the aqueous cleavage of the Zr-O bond of Zr(OH)3-OZr(OH)3 (a cluster model of ZrO2) by NH2OH (by its O), 3 further explicit waters, etchant at 1 mol/L, a path on which the metal first binds the new group by ωB97M-V/C-PCM//B3LYP-D4 (remark: this method missed its lab check; includes the metal's uptake of water; the metal may hold too few waters; forms with a further bridge, which can be much lower, were left out) -> ΔG of the reactant complex vs. separated reactants (25 °C) -87.0 kJ/mol, free energy at 25 °C of the intermediate with the bond unbroken and a new non-aqua ligand on the metal centre, relative to the isolated reactants -140.5 kJ/mol, Gibbs free energy change ΔG on going from the separated reactants to the second TS (Zr–O scission) at 25 °C -75.4 kJ/mol, relative free energy of the product complex (PC) at 25 °C, with the sum of the isolated reactants set to zero -112.5 kJ/mol